Compound  Space group  Case  Functional  Remark  Result
α-cristobalite SiO2(101) with 4.9 single silanols per nm²  -  etch step (*CH2)SiF3 + H2O(g) → *CH3 + SiF3(OH)(g) (H2O breaking the last Si-C back bond), 1.63 nm² cell  r2SCAN+rVV10  charges from the smooth valence density  Bader charge of the reacting C atom at the transition state -1.37 e; Bader charge of the reacting Si atom at the transition state 3.22 e; Bader charge of the reacting O atom at the transition state -1.39 e; Bader charge of the reacting H atom at the transition state 0.48 e
NH2 on β-Si3N4(0001) with 6.0 H atoms bonded to surface Si and 6.0 NH groups per nm²  -  molecularly adsorbed at 0.67 per nm²  ωB97M-V//r2SCAN+rVV10  not checked against measurements; at best metastable, as a reacted form is lower in r2SCAN+rVV10  adsorption energy (negative if bound) -0.31 eV
fluorinated (110) surface of rutile TiO2 carrying 5.2 F/nm² in terminal positions and 5.2 F/nm² in bridging positions  -  etch step *TiF2 + *O + HF(g) + H2O(g) → *TiF2-F + *O-H + H2O(g) (HF splitting its H-F bond over TiF2 and O, with H2O as the proton's relay), initial bond lengths of one Ti at the site: Ti–O 1.86, 1.90, 1.90, 2.02 Å and Ti–F 1.97, 1.97 Å, 1.15 nm² cell  RPBE//r2SCAN+rVV10  not checked against measurements; an adsorbed atom ends beneath the surface; other bonds change too; sensitive to the slab's thickness; the surface is metastable, as it has a lower form  reaction energy (from the separated reactants to the separated products, at the best site found) -1.22 eV
amorphous InGaO_x (In/Ga = 1/5)  -  O atom (bonded to 2 In and 1 Ga; 2.29 Å from the defect) at interstitial H (charge -1; as H on metal; nearest metals In at 1.8 Å, In at 2.0 Å, Ga at 2.8 Å, Ga at 2.8 Å and In at 3.2 Å)  r2SCAN  such values missed their lab check; a learned potential made the glass; usually not the lowest form at this charge; includes a lasting rearrangement of the glass  quadrupole coupling C_Q of ¹⁷O 6.04 MHz; field-gradient asymmetry η 0.67
cubic ordered Ga0.75Al0.25P  P-43m  substitutional Sn on the P site (Sn_P), ordered phase of the alloy  r2SCAN with HSE06 band edges  such peaks were too low in GaN; this method missed its lab check on levels  emission peak if radiative (electron capture at charge 0) 1.25 eV
Al(NMe2)3 adsorbed on Si(111), with one H on each top Si atom  -  coverage 0.87 per nm², intact  RPBE-D3//r2SCAN+rVV10  not checked against measurements; counts from the monomer, though the vapour can be largely dimers  adsorption energy (negative if bound) -0.60 eV
zinc-blende gallium arsenide  -  substitutional Sb on the Ga site (Sb_Ga), net magnetization 1 μB (q = +1), 0 μB (q = 0)  r2SCAN  such energies were too low in their lab check  vertical photoionization energy (electron release from charge 0) 0.22 eV; vertical emission energy if radiative (hole capture at charge 0) 0.73 eV
Pbcn HfO2 (011) slab in vacuum (8 cation layers)  -  indexed with a = 4.9 Å, b = 5.7 Å, c = 5.2 Å, coverage of 2 H2O per 38 Å² on each surface  r2SCAN+rVV10  this method missed its lab check  surface energy (mean of both faces, relative to the crystal and free H2O at 0 K) 0.5 J/m²; energy change from the bare film (per H2O taken up, negative if favorable) -1.872 eV
bixbyite indium oxide  Ia-3  substitutional Zn on the In site (Zn_In), 6-fold O-coordinated In site, mean distance 2.19 Å, total magnetic moment 2 μB for q = +1 and 1 μB for q = 0  DD-r2SCAN  the same atoms are lower as another defect; the carrier moves to other atoms on the way, and a lower barrier may exist; the host also self-traps holes; such barriers missed their lab check, and real ones can be far lower  classical capture barrier from the configuration-coordinate curves (hole capture at charge 0) 0.03 eV; Marcus capture barrier (hole capture at charge 0) 0.00 eV
gaseous Zr(OtBu)3  -  name: tris(tert-butoxo)zirconium  G0W0@ωB97X-D3(BJ)//ωB97X-D3(BJ)  not checked against measurements  binding energy of occupied level 1 (counted from the highest, with levels of like energy grouped) 5.9 eV; binding energy of occupied level 2 (counted from the highest, with levels of like energy grouped) 9.8 eV; binding energy of occupied level 3 (counted from the highest, with levels of like energy grouped) 10.2 eV; binding energy of occupied level 4 (counted from the highest, with levels of like energy grouped) 12.4 eV; binding energy of occupied level 5 (counted from the highest, with levels of like energy grouped) 13.0 eV; binding energy of occupied level 6 (counted from the highest, with levels of like energy grouped) 13.1 eV
gaseous Zr(OMe)4(OH2)  -  name: aquatetramethoxozirconium  binary-encounter-Bethe (BEB) theory on G0W0 levels//ωB97X-D3(BJ)  not checked against measurements  total electron-impact ionization cross section at 10 eV 0.0323 Å²; total electron-impact ionization cross section at 12 eV 1.18 Å²; total electron-impact ionization cross section at 15 eV 3.40 Å²; total electron-impact ionization cross section at 20 eV 9.09 Å²; total electron-impact ionization cross section at 30 eV 17.4 Å²; total electron-impact ionization cross section at 50 eV 24.9 Å²
Ge(111), with one H on each top Ge atom  -  ordered monolayer of the alkyne C6H10 (Ge-H* + R-C≡CH → Ge-CH=CHR*, R = butyl)  optB88-vdW on rev-vdW-DF2 geometries  this kind of calculation missed its lab check  packing density with the lowest energy per molecule (out of 3.61 and 4.81) 4.81 molecules/nm²
Mg at an Ru site in a-Ru72B28  -  site-averaged  r2SCAN  not checked against measurements; a learned potential made the glass; some hops differ from the host atom's; only 1 site gave a value; sites were chosen for an easy hop of the host's atom  binding energy to a neighbouring Ru vacancy (positive if they attract) 0.20 eV
gas-phase formation of SiHI2SiCl3 and SiHCl3 from SiH2I2 and Si2Cl6 by silylation  -  -  transition-state theory with Eckart tunneling on ωB97M-V//ωB97X-D3(BJ)  not checked against measurements  log10 of the reaction probability per collision (100 °C, high-pressure limit) -44.1; log10 of the reaction probability per collision (200 °C, high-pressure limit) -36.2; log10 of the reaction probability per collision (300 °C, high-pressure limit) -31.0; log10 of the reaction probability per collision (400 °C, high-pressure limit) -27.3
*HCO → *CO + *H over Ir(100)  -  -  harmonic transition-state theory on rev-vdW-DF2  this method missed its lab check on barriers; the saddle is mainly another motion than the bond's breaking  log10 of the forward rate constant in s⁻¹ (200 °C) 7.1; log10 of the forward rate constant in s⁻¹ (300 °C) 8.4; log10 of the forward rate constant in s⁻¹ (400 °C) 9.3; log10 of the backward rate constant in s⁻¹ (300 °C, per site at unit coverages) -1.7
amorphous Al2O3 with 7.2 OH groups/nm²  -  C atom (in a molecule with no bond to the surface; bonded to O and W; one of 6 alike) of intact adsorbed W(CO)6, θ = 0.90 nm⁻²  r2SCAN ΔSCF on r2SCAN+rVV10 geometries  its lab check passed, but had no case like this; one small patch, and a learned potential made the glass; the surface is metastable, as it has a lower form; a bond of the surface opens  core-level C 1s binding energy (from the vacuum level of the adsorbate-free surface, calibrated to one measured line) 292.55 eV
the aqueous cleavage of the Si-N bond of Si(OSiH3)(NH2)2-NHSiH3 (a cluster model of silicon oxynitride) by two HF  -  3 further explicit waters, etchant at 1 mol/L, its parts already together, associative path  ωB97M-V/C-PCM//B3LYP-D4  this method missed its lab check  Gibbs energy of the third intermediate relative to the separated reactants (adduct, 25 °C) -56.9 kJ/mol; Gibbs energy of the fourth transition state relative to the separated reactants (2 H transfers, 25 °C) -38.7 kJ/mol; Gibbs energy of the fourth intermediate relative to the separated reactants (adduct, 25 °C) -66.2 kJ/mol; Gibbs energy of the fifth transition state relative to the separated reactants (2 H transfers, 25 °C) -40.6 kJ/mol; Gibbs energy of the fifth intermediate relative to the separated reactants (adduct, 25 °C) -74.3 kJ/mol; Gibbs energy of the sixth transition state relative to the separated reactants (Si-N breaks, 25 °C) -63.6 kJ/mol
Cl-terminated Si0.5Ge0.5(100)-(2×1) (one Cl per dimer atom)  -  surface Si atom (bonded to 2 Si and Ge, and to F of the adsorbate; 3.3 Å below the adsorbate-free surface's top heavy atom) beside reacted ClF3 (split into Cl (on Si) and 3 × F (on Si)), θ = 0.82 nm⁻²  r2SCAN+rVV10  one random arrangement of the alloy; other products may be lower  shortest bond length Si-Si 2.35 Å; longest bond length Si-Si 2.42 Å; bond length Si-Ge 2.39 Å; bond length Si-F (to the adsorbate) 1.60 Å
Na on Ni's site in amorphous Ni50Zr50  -  mean over sites  r2SCAN  this method missed its lab check; a learned potential made the glass; only 1 site gave a value; sites were chosen for an easy hop of the host's atom  activation energy of the vacancy hop relative to Ni's own (barrier difference less binding) -0.67 eV
amorphous In-Zn oxide (In:Zn = 1:2)  -  O atom (neighbours In at 2.05 Å (which has 4 O), In at 2.15 Å (5 O), In at 2.27 Å (5 O); 2.35 Å from the defect) at an O vacancy (charge +2; the missing O was bonded to 2 In and 2 Zn; nearest metals Zn at 2.2 Å, In at 2.5 Å, Zn at 2.6 Å, In at 2.6 Å and Zn at 3.3 Å)  LAK on r2SCAN geometries  such values missed their lab check; a learned potential made the glass  quadrupole coupling C_Q of ¹⁷O 5.13 MHz; field-gradient asymmetry η 0.11
a-InGaZnO (In:Ga:Zn = 2:3:1)  -  O atom (bonded to 3 In and 1 Ga at 1.91 to 2.39 Å), defect-free quenched configuration #5  HSE06 on r2SCAN geometries  such values missed their lab check; a learned potential made the glass; the sign means little, as η is near 1  quadrupole coupling C_Q of ¹⁷O 4.07 MHz
amorphous Ga2O3 (a-Ga2O3)  -  Ga atom (bonded to 4 O; 1.57 Å from the defect) at an O vacancy with one H 2.9 Å away (charge -1; as H on metal; the missing O was bonded to 3 Ga; the metals nearest to the vacant site are Ga at 1.3 Å, Ga at 1.6 Å, Ga at 2.6 Å, Ga at 3.5 Å and Ga at 3.5 Å)  LAK on r2SCAN geometries  such values missed their lab check; a learned potential made the glass; metals trap two of the electrons  quadrupole coupling C_Q of ⁷¹Ga 23.0 MHz
cubic Y2O3  Ia-3  Si on Y's site next to Zr on Y's site, in its lowest form at each charge  r2SCAN  not checked against measurements  relaxation volume (charge 0) -9.3 Å³; slope of the formation energy with tensile biaxial strain in the (001) plane (charge 0, minimum over orientations) 20 meV/%; slope of the formation energy with tensile biaxial strain in the (001) plane (charge 0, maximum over orientations) 130 meV/%; slope of the formation energy with tensile strain under uniaxial stress along [110] (charge 0, minimum over orientations) -43 meV/%; slope of the formation energy with tensile strain under uniaxial stress along [110] (charge 0, maximum over orientations) 126 meV/%
*CH2CHCH → *CH2CCH + *H over Rh(100)  -  -  harmonic transition-state theory on optB88-vdW//rev-vdW-DF2  the same calculation in rev-vdW-DF2 missed its lab check on barriers  log10 of the forward rate constant in s⁻¹ (200 °C) 10.9; log10 of the forward rate constant in s⁻¹ (300 °C) 11.3; log10 of the forward rate constant in s⁻¹ (400 °C) 11.6; log10 of the backward rate constant in s⁻¹ (300 °C, per site at unit coverages) 7.5